Simulation summary

Formula & Space group & Case & Method & Remark & Smallest-magnitude principal value of the ⁵⁹Co hyperfine tensor [MHz] & Cobalt-59 hyperfine coupling tensor eigenvalue with the second-largest absolute value [MHz] & ⁵⁹Co A-tensor principal component (largest in magnitude) [MHz] & Core spin-polarization correction to the ⁵⁹Co isotropic hyperfine parameter a$_{iso}$ [MHz] \\
\hline
diamond cubic Si & Fd-3m & Co on Si's site, charge -2, spin 3/2, about Td symmetry, nucleus: Co with 4 Si at 2.31 Å, part of the defect and with the most spin & HSE & transition-metal guests' couplings missed their lab check; sensitive to the k-mesh; the orbital term is left out, and may be large & -63.4 & -63.4 & -63.4 & -176 \\
InGaZnO4 & P2/m & Co on Ga's site, Ga and Zn ordered in rows, charge 0, spin 2, about Cs symmetry, nucleus: Co with 5 O at 1.87 to 2.16 Å, part of the defect and with the most spin & HSE & transition-metal guests' couplings missed their lab check; the orbital term is left out, and may be large & -71.1 & -177 & -229 & -203 \\
β-Ga$_2$O$_3$ & No. 12 & cobalt replacing gallium, charge -1, spin 3/2, on the Ga site with 6 O at a mean 2.00 Å, about Cs symmetry, nucleus: Co with 6 O at 2.00 to 2.18 Å, part of the defect and with the most spin & HSE & transition-metal guests' couplings missed their lab check; the orbital term is left out, and may be large & -124 & -165 & -220 & -234 \\
B4 ZnO & - & cobalt replacing zinc, charge +1, spin 2, about Cs symmetry, nucleus: Co with 4 O at 1.86 to 1.89 Å, part of the defect and with the most spin & HSE & transition-metal guests' couplings missed their lab check; the orbital term is left out, and may be large & -67.4 & -204 & -206 & -198 \\